An H atom (neighbours Zn at 1.74 Å (which has 3 O), In at 2.07 Å (4 O), In at 2.09 Å (5 O); nearest O at 2.66 and 2.77 Å) at an O vacancy holding one H (charge +1; as H on metal; the missing O was bonded to 2 In and 1 Zn; nearest metals Zn at 1.8 Å, In at 2.1 Å, In at 2.1 Å, Ga at 3.3 Å and Zn at 3.5 Å) in amorphous InGaZnO4 (cooled at 3 K/ps) was studied in LAK on r2SCAN geometries (remark: such values missed their lab check, which had only other elements; a learned potential made the glass; the sign means little, as η is near 1), where its ²H C_Q equals -0.039 MHz and its quadrupolar asymmetry equals 0.91.